Simulation summary

Ag$_2$CuSbTe$_4$ [Cmmm, No. 65] | MACE-MPA-0 (machine-learned potential) | compression modulus: 51 GPa
AuPd$_2$Sc [P4/mmm, No. 123] | PET-OMat-S (machine-learned potential) | compression modulus: 138 GPa
CdPbAs2 [P-4m2] | PET-OMAD-S (machine-learned potential) | compression modulus: 47 GPa
GaIn$_3$Sb$_4$ [P$\bar{4}$m2, No. 115] | HSEsol | compression modulus: 50 GPa
In2Al5P3Sb4 [R3m] | SevenNet-0 (machine-learned potential) | compression modulus: 52 GPa
La3ZnN [P4/mmm] | GGA-PBEsol | compression modulus: 61 GPa
Cl$_4$Cu$_2$Zn [P$\bar{4}$2m, No. 111] | GFN1-xTB (tight binding) | compression modulus: 25 GPa
BPtRh$_2$Sc [P4/mmm, No. 123] | PET-OMat-S (machine-learned potential) | compression modulus: 195 GPa
GeMg$_4$S$_3$Se$_2$ [Cm, No. 8] | PET-OMAD-S (machine-learned potential) | compression modulus: 68 GPa
S$_3$SbZn [C2/m, No. 12] | rVV10 | compression modulus: 28 GPa
Al$_2$Ga$_2$In$_3$P$_7$ [I$\bar{4}$m2, No. 119] | PET-OMAD-S (machine-learned potential) | compression modulus: 73 GPa
LaS$_2$Tl [R3m, No. 160] | PET-OMAD-S (machine-learned potential) | compression modulus: 45 GPa
AsCd$_4$Cs$_2$K$_2$P$_3$ [Cm, No. 8] | GGA-PBEsol | compression modulus: 31 GPa
AcBiRb$_2$S$_4$ [P2/m, No. 10] | MACE-MPA-0 (machine-learned potential) | compression modulus: 35 GPa
Hg$_2$S$_3$Te$_2$Zn$_3$ [R3m, No. 160] | PET-MAD-S 1.6 (machine-learned potential) | compression modulus: 54 GPa
AlB$_4$N$_5$ [I$\bar{4}$, No. 82] | GFN1-xTB (tight binding) | compression modulus: 298 GPa
AuNb$_6$Pd [Pm$\bar{3}$, No. 200] | PET-OMAD-S (machine-learned potential) | compression modulus: 178 GPa
S$_4$TeZr [P2/m, No. 10] | PET-OMat-S+D3(BJ) (machine-learned potential) | compression modulus: 34 GPa
AuCs$_2$H$_6$In [Cm, No. 8] | PET-OMat-S (machine-learned potential) | compression modulus: 7 GPa
CGaNSi [P3m1, No. 156] | GGA-PBEsol | compression modulus: 205 GPa
CuGeSiTa [P4/nmm, No. 129] | SevenNet-l3i5 (machine-learned potential) | compression modulus: 168 GPa
AsBCa$_3$O$_3$ [P6$_3$/mmc, No. 194] | GGA-PBEsol | compression modulus: 68 GPa
AlNTa [P4/nmm, No. 129] | GGA-PBEsol | compression modulus: 156 GPa
Cd$_2$GeSe$_4$ [I$\bar{4}$, No. 82] | GGA-PBEsol | compression modulus: 35 GPa